Computed values

Q: What does MACE-MPA-0 (machine-learned potential) give for La2Cu2Al5Ga (space group No. 38)?
A: The energy of formation is -0.5 eV per atom.